DFT results

| Crystal | Symmetry | System | Method | Remark | Result |
|---|---|---|---|---|---|
| trigonal Ni6BSi2 | P31m | Ga_Si, 1 in 6 | r²SCAN | - | density of states within about 0.4 eV of the Fermi level 0.493 states/eV per atom |
| tetragonal Zn4Pd3Mn | P4/mmm | - | BEEF-vdW | - | density of states within about 0.4 eV of the Fermi level 0.448 states/eV per atom; spin polarisation near the Fermi level -19.01 %; largest spin moment on one atom 3.327 μB |
| Ru2NiAl2 | I4mm | neutral Ni-on-Al antisite (14-fold site), 25-atom cell | PBEsol | - | density of states within about 0.4 eV of the Fermi level 1.089 states/eV per atom |
| tetragonal AgCo4Se8 | I-4m2 | - | LDA | - | density of states within about 0.4 eV of the Fermi level 0.651 states/eV per atom |
| Cu3Zn | Pm-3m | - | r²SCAN | - | density of states within about 0.4 eV of the Fermi level 0.270 states/eV per atom |
| trigonal Ti2ScBa3O9 | P-3m1 | - | r²SCAN+D3(BJ)-ATM | - | density of states within about 0.4 eV of the Fermi level 0.444 states/eV per atom; spin polarisation near the Fermi level -44.09 %; largest spin moment on one atom 0.193 μB |
| monoclinic NiCo3W3NbGe4 | Pm | - | r²SCAN+rVV10 | - | density of states within about 0.4 eV of the Fermi level 0.632 states/eV per atom; energy of mixing from NbW3Ni4Ge4 and NbW3Co4Ge4 in the Pm structure 5.821 meV/atom |
| VNiPd6 | P4/mmm | - | r²SCAN | - | density of states within about 0.4 eV of the Fermi level 1.247 states/eV per atom |
| orthorhombic Lu5Si3O | Fmmm | neutral v_Lu (17-fold site), 36-atom cell | OFR2 | - | density of states within about 0.4 eV of the Fermi level 0.447 states/eV per atom |
| Pt2Te3 | R-3m | - | N12 | - | density of states within about 0.4 eV of the Fermi level 0.372 states/eV per atom |
| hexagonal Au3Ni2Ti3 | P-62m | Ta_Ti, 1 in 9 | HISS | doubtful: the average over energy may be far from the value at the Fermi level itself, and can even change the other way | density of states within about 0.4 eV of the Fermi level 0.418 states/eV per atom |
| cubic CuPt6Fe | Fm-3m | neutral Fe_Cu, 32-atom cell | r²SCAN+rVV10 | not the ground state | density of states within about 0.4 eV of the Fermi level 0.754 states/eV per atom; spin polarisation near the Fermi level -10.25 %; largest spin moment on one atom 3.585 μB |
| trigonal MoTaCN | P-3m1 | neutral O_i, 32-atom cell | r²SCAN | - | density of states within about 0.4 eV of the Fermi level 0.336 states/eV per atom |
| rhombohedral Ti4Hf4C5 | R3m | - | r²SCAN | - | density of states within about 0.4 eV of the Fermi level 0.433 states/eV per atom |
| hexagonal ZnZr2N | P6_3/mmc | B_N, 12.5% B | optPBE-vdW | - | density of states within about 0.4 eV of the Fermi level 0.620 states/eV per atom |
| tetragonal Ga5CoU | P4/mmm | - | r²SCAN | - | density of states within about 0.4 eV of the Fermi level 0.710 states/eV per atom |
| monoclinic WAs2 | C2/m | Ta_W, 8.33% Ta | HSE06 | - | density of states within about 0.4 eV of the Fermi level 0.314 states/eV per atom |
| NiAs-type ScTe | - | B_Te, 12.5% B | PBEsol | - | density of states within about 0.4 eV of the Fermi level 0.593 states/eV per atom |
| tetragonal Mn2BaPAs | I4mm | Ge_As, 1 in 5 | r²SCAN+rVV10 | doubtful: it relaxed to a cell whose proportions differ from the given one's by over 8% | density of states within about 0.4 eV of the Fermi level 0.576 states/eV per atom; spin polarisation near the Fermi level -24.23 %; net spin moment of the cell 41.7 μB; largest spin moment on one atom 3.994 μB |
| Ta4GaTe3SeS4 | R3m | - | r²SCAN | - | density of states within about 0.4 eV of the Fermi level 0.447 states/eV per atom |
| cubic SnPdMgLi | F-43m | In_Mg, 25% In | r²SCAN | - | density of states within about 0.4 eV of the Fermi level 0.235 states/eV per atom |
| tetragonal Al4Ru5W | P4/mmm | neutral v_Ru (site 2 of 3), 40-atom cell | PBEsol | - | density of states within about 0.4 eV of the Fermi level 0.688 states/eV per atom |
| L12 SnNi3 | - | Ti_Ni, 1 in 24 | r²SCAN | - | density of states within about 0.4 eV of the Fermi level 0.635 states/eV per atom |
| tetragonal Zr8CN7 | P4/mmm | neutral v_N (site 3 of 4), 32-atom cell | rMS-RPBEl | - | density of states within about 0.4 eV of the Fermi level 0.318 states/eV per atom |